DFT results

Calculations on the reaction O-H* + MgCp2 → O-Mg(C5H5)* + CpH (first ligand exchange) on hydroxylated α-Al2O3(0001), with 15.3 bridging OH per nm² (1.37 nm² cell) with RPBE//r2SCAN+rVV10 (remark: r2SCAN+rVV10 missed its lab check on barriers; a higher saddle may lie on the way; the path ends above the lowest product, and the step's own rise may be far lower) yield an overall energy barrier including desorption (largest rise from any state to a later one) of 0.92 eV.
Calculations on the reaction O-SiMe3* + Zr(NMe2)4 → O-Zr(NMe2)3* + SiMe3(NMe2) (inhibitor's displacement; following O-H* + SiMe3(NMe2) → O-SiMe3* + HNMe2; the grafted Si is bonded to one O of the surface) on alpha-cristobalite SiO$_{2}$ (101) surface, single silanol coverage 4.9 /nm² (1.63 nm² supercell) with RPBE//r2SCAN+rVV10 (remark: not checked against measurements; a barrierless path may exist; includes a rearrangement after desorption; the saddle may be that of another motion) yield an overall energy barrier including desorption (largest rise from any state to a later one) of 3.45 eV.
With RPBE//r2SCAN+rVV10, we obtain for the reaction O-H* + Ta(NtBu)(NEt2)3 → O-Ta(NtBu)(NEt2)2* + HNEt2 (first ligand exchange) on hydroxylated monoclinic ZrO$_{2}$(001) surface with a bridging OH density of 7.5 nm⁻² (1.07 nm² supercell) (remark: r2SCAN+rVV10 missed its lab check on barriers; a lower path may exist; the path ends above the lowest product, and the step's own rise may be far lower) an overall energy barrier including desorption (largest rise from any state to a later one) of 2.16 eV.
Calculations on in-diffusion of H at ferromagnetic Co(0001) (10.5 hydrogen adatoms per square nanometer (5 per cell), all left on the surface but the most weakly bound, which moves from its best buried site no deeper than 2.15 Å to its best site 2.15 to 4.3 Å deep) with rev-vdW-DF2 (remark: not checked against measurements) yield an overall activation energy (no ZPE) of 0.58 eV, a ZPE-corrected barrier minus uncorrected barrier of 0.01 eV and a frequency prefactor evaluated at 300 °C of 9.6e+12 s⁻¹.
Calculations on outward diffusion of B at the stepped Ir(211) surface (1.4 B atoms/nm², from its most stable site up to 2.15 Å deep to that on the surface) with RPBE on rescaled rev-vdW-DF2 geometries (remark: not checked against measurements; the saddle leads to a state with a displaced host atom) yield an overall activation energy (no ZPE) of 0.56 eV.
With rev-vdW-DF2//r2SCAN+rVV10, we obtain for the etch step *Ni + *Br → NiBr(g) (the Ni is an adatom, and takes Br from the terrace) on (110) surface of NiAl with 1.1 terrace Br per nm² (0.92 nm² supercell) (remark: not checked against measurements; another form of the site takes a further ligand with no barrier; its electronic state is in doubt; the open-shell product is less sure) an overall barrier including desorption (largest rise from any state to a later one) of 3.62 eV.
Calculations on the ligand transfer F* + SnCl4 → Cl* + SnFCl3, which hands Cl to a top Zn atom (originally bonded to 5 F) on ZnF2(110) (1.65 nm² cell) with HSE06-D3(BJ)//r2SCAN+rVV10 (remark: r2SCAN+rVV10 missed its lab check on barriers; a higher saddle may lie on the way; the product has a lower form) yield an overall barrier including desorption (largest rise from any state to a later one) of 2.14 eV.
With r2SCAN+rVV10 on rescaled rev-vdW-DF2 geometries, we obtain for N diffusion into the stepped Rh(211) surface (initial state: most stable surface site, final state: most stable subsurface site down to 2.15 Å, moving atom: the most weakly adsorbed of 4 N per cell (5.6 nm⁻²), others remain adsorbed) (remark: not checked against measurements; the slab may have a lower magnetic state; metastable, as a structure with two adatoms bonded lies lower) an overall activation energy (no ZPE) of 1.03 eV.
Calculations on the reaction O-H* + O-Si(SiCl3)Cl2* → (O)2Si(SiCl3)Cl* + HCl (later ligand exchange; following O-H* + Si2Cl6 → O-Si(SiCl3)Cl2* + HCl; the grafted Si is bonded to two O and one OH of the surface; SiCl3 = trichlorosilyl) on hydroxylated monoclinic HfO$_{2}$(001) surface bearing 7.6 bridging OH per nm² (cell area 1.06 nm²) with HSE06-D3(BJ)//r2SCAN+rVV10 (remark: r2SCAN+rVV10 missed its lab check on barriers; the path ends above the lowest product, and the step's own rise may be far lower; the products lie above the transition state; the saddle covers only part of the step; the saddle may be that of another motion) yield an overall energy barrier including desorption (largest rise from any state to a subsequent one) of 2.22 eV.